Calculated properties

At the r2SCAN level, vacancy-mediated Y diffusion in orthorhombic TiSi2 [Fddd] (occupying the Ti lattice site, associated with a missing Ti atom, lattice constants in the order c > b > a) (remark: not checked against measurements; an upper bound; activation energies built on it missed their lab check) shows a migration barrier (along [10-1]) of 3.58 eV, a upper bound on the migration barrier (in all three dimensions) of 3.78 eV and a top of the highest hop in which the guest moves (above the lowest guest-vacancy pair) of 3.19 eV. According to optB86b-vdW on r²SCAN geometries, vacancy-mediated Y diffusion in tetragonal Ru2Al3 [I4/mmm] (substituting for Ru, as a complex with a vacant Ru site) (remark: not checked against measurements; an upper bound; activation energies built on it missed their lab check) has a migration barrier (within the (001) plane) of 3.32 eV, a upper bound on the migration barrier (in all three dimensions) of 6.79 eV and a top of the highest hop in which the guest moves (above the lowest guest-vacancy pair) of 3.32 eV. At the r2SCAN level, vacancy-mediated Rh diffusion in hexagonal HfB2 [P6/mmm] (substituting for Hf, as a complex with a vacant Hf site) (remark: not checked against measurements; activation energies built on it missed their lab check) shows a migration barrier (within the (001) plane) of 4.88 eV, a upper bound on the migration barrier (in all three dimensions) of 8.51 eV and a top of the highest hop in which the guest moves (above the lowest guest-vacancy pair) of 2.30 eV. At the PBEsol on r²SCAN geometries level, Ga migration by the vacancy mechanism in TaC [Fm-3m] (on C's site, paired with a vacancy of C) (remark: not checked against measurements; activation energies built on it missed their lab check) shows a migration barrier (in all three dimensions) of 3.42 eV and a top of the highest hop in which the guest moves (above the lowest guest-vacancy pair) of 3.42 eV. According to PBEsol on r²SCAN geometries, vacancy-mediated Y diffusion in cubic HfC [Fm-3m] (substituting for Hf, as a complex with a vacant Hf site) (remark: not checked against measurements; a lower path may be missing; activation energies built on it missed their lab check) has a migration barrier (in all three dimensions) of 5.19 eV and a top of the highest hop in which the guest moves (above the lowest guest-vacancy pair) of 3.62 eV. At the PBEsol level, diffusion of the O vacancy along the Σ13 (510)[001] symmetric tilt grain boundary in rock-salt MgO (Q = +2) (remark: the same calculation in r2SCAN missed its lab check; no finite-size charge correction) shows a migration barrier (along [001]) of 1.40 eV, a migration barrier (along [1-50]) of 2.15 eV and a migration barrier in the easiest direction minus the bulk's of -0.68 eV. At the r2SCAN level, vacancy-mediated Nb diffusion in cubic RhAl [Pm-3m] (substituting for Al, as a complex with a vacant Al site) (remark: not checked against measurements; activation energies built on it missed their lab check) shows a migration barrier (in all three dimensions) of 3.05 eV and a top of the highest hop in which the guest moves (above the lowest guest-vacancy pair) of 3.05 eV. At the r2SCAN level, vacancy-mediated Sn diffusion in orthorhombic ZrSi2 [Cmcm] (substitutional on the Si site, bound to V_Si, lattice parameters c < a < b) (remark: not checked against measurements; activation energies built on it missed their lab check) shows a migration barrier (within the (010) plane) of 1.08 eV, a upper bound on the migration barrier (in all three dimensions) of 2.48 eV and a top of the highest hop in which the guest moves (above the lowest guest-vacancy pair) of 0.64 eV. According to r2SCAN, diffusion of the interstitial H in bulk fluorite NiSi2 (remark: not checked against measurements) has a migration barrier of 0.28 eV. At the RPBE on r²SCAN geometries level, Zn migration by the vacancy mechanism in Ta2AlC [P63/mmc] (on Al's site, paired with a vacancy of Al) (remark: not checked against measurements; activation energies built on it missed their lab check) shows a migration barrier (within the (001) plane) of 0.64 eV and a top of the highest hop in which the guest moves (above the lowest guest-vacancy pair) of 0.54 eV. At the r2SCAN level, Ir hopping between interstitial positions in hexagonal NbSi2 [P6222] (remark: not checked against measurements) shows a migration barrier (along [100]) of 1.93 eV, a migration barrier (in all three dimensions) of 2.26 eV and a solution energy at the highest saddle (against bulk Ir) of 4.08 eV. According to PBEsol, Hf migration by the interstitial mechanism in θ-Al2O3 [C2/m] (path: the lowest for long-range travel along one line, charge +2) (remark: depends on the cell's size; not checked against measurements) has a migration barrier of 2.43 eV. According to RPBE, diffusion of the interstitial N along the coincidence interface of tetragonal MoSi2(110) with Ti(0001) (matched at 4:9 surface cells, rotated by 0.1°, Ti strained by 2.8% and 2.5%) (remark: the same calculation in r2SCAN missed its lab check; an idealized interface; the defect probably lies lower away from the interface) has a migration barrier (along [-111]) of 1.23 eV, a migration barrier (in the plane, perpendicular to [-111]) of 1.23 eV, a migration barrier in the easiest direction minus the bulk's of 0.36 eV and a migration barrier in the easiest direction minus the bulk's, plus the segregation energy of -4.71 eV. At the r2SCAN level, vacancy-mediated Ta diffusion in hexagonal NbB2 [P6/mmm] (substituting for Nb, as a complex with a vacant Nb site) (remark: not checked against measurements; the ideal crystal is unstable in this method; activation energies built on it missed their lab check) shows a migration barrier (within the (001) plane) of 6.23 eV, a upper bound on the migration barrier (in all three dimensions) of 8.46 eV and a top of the highest hop in which the guest moves (above the lowest guest-vacancy pair) of 6.23 eV. According to PBEsol on r²SCAN geometries, Zn hopping between interstitial positions in tetragonal Ti2N [P42/mnm] (remark: not checked against measurements) has a migration barrier (along [001]) of 0.11 eV, a migration barrier (in all three dimensions) of 2.77 eV and a solution energy at the highest saddle (against bulk Zn) of 3.92 eV. At the RPBE level, diffusion of the pair of substitutional W and a vacancy on Al sites along the Σ3 (112)[1-10] symmetric tilt grain boundary in L12 Al3Sc (remark: not checked against measurements) shows a migration barrier (along [1-10]) of 2.17 eV, a migration barrier (along [11-1]) of 2.46 eV, a migration barrier in the easiest direction minus the bulk's of -0.01 eV and a migration barrier in the easiest direction minus the bulk's, plus the segregation energy of -0.99 eV. According to PBEsol on r²SCAN geometries, Au hopping between interstitial positions in cubic Ni3Si [Pm-3m] (remark: not checked against measurements) has a migration barrier (in all three dimensions) of 1.68 eV and a solution energy at the highest saddle (against bulk Au) of 6.35 eV. According to PBEsol, diffusion of the interstitial O along the coincidence interface of RhAl(110) with O-terminated α-quartz SiO2(0001) (10:6 supercell match, relative rotation 0°, with the strain (0.9% and -1.1%) applied to SiO2) (remark: the same calculation in r2SCAN missed its lab check; an idealized interface; metastable, as the host can rebuild around the defect; some host atoms leave their sites in the lowest form) has a migration barrier (along [001]) of 1.39 eV, a migration barrier (along [1-10]) of 1.16 eV, a migration barrier in the easiest direction minus the bulk's of 0.90 eV and a migration barrier in the easiest direction minus the bulk's, plus the segregation energy of -1.68 eV. According to PBEsol on r²SCAN geometries, vacancy-mediated Bi diffusion in cubic RuAl [Pm-3m] (substituting for Ru, as a complex with a vacant Ru site) (remark: not checked against measurements; an upper bound; activation energies built on it missed their lab check) has a migration barrier (in all three dimensions) of 2.55 eV and a top of the highest hop in which the guest moves (above the lowest guest-vacancy pair) of 1.86 eV. At the optB86b-vdW on r²SCAN geometries level, Ti migration by the vacancy mechanism in IrO2 [P42/mnm] (on Ir's site, paired with a vacancy of Ir) (remark: not checked against measurements; a lower path may be missing; activation energies built on it missed their lab check) shows a migration barrier (along [001]) of 4.72 eV, a upper bound on the migration barrier (in all three dimensions) of 4.72 eV and a top of the highest hop in which the guest moves (above the lowest guest-vacancy pair) of 2.46 eV. At the RPBE level, diffusion of the pair of substitutional S and a vacancy on Si sites along the (114)[1-10] symmetric tilt grain boundary in C11b MoSi2 (remark: not checked against measurements) shows a migration barrier (along [1-10]) of 2.07 eV, a migration barrier (along [22-1]) of 3.45 eV, a migration barrier in the easiest direction minus the bulk's of 1.02 eV and a migration barrier in the easiest direction minus the bulk's, plus the segregation energy of -1.45 eV. According to PBEsol, Ag migration by the vacancy mechanism in rock-salt ZrN [Fm-3m] (path: the lowest for long-range travel, on Zr's site, paired with a vacancy of Zr) (remark: not checked against measurements) has a migration barrier of 3.40 eV. According to RPBE, diffusion of the N self-interstitial along the Σ11 (113)[1-10] symmetric tilt grain boundary in rock-salt TiN (remark: not checked against measurements) has a migration barrier (along [1-10]) of 0.99 eV, a migration barrier (along [33-2]) of 2.38 eV, a migration barrier in the easiest direction minus the bulk's of 0.32 eV and a migration barrier in the easiest direction minus the bulk's, plus the segregation energy of -4.35 eV. According to r2SCAN, vacancy-mediated Re diffusion in cubic OsAl [Pm-3m] (substituting for Al, as a complex with a vacant Al site) (remark: not checked against measurements; activation energies built on it missed their lab check) has a migration barrier (in all three dimensions) of 5.63 eV and a top of the highest hop in which the guest moves (above the lowest guest-vacancy pair) of 5.63 eV.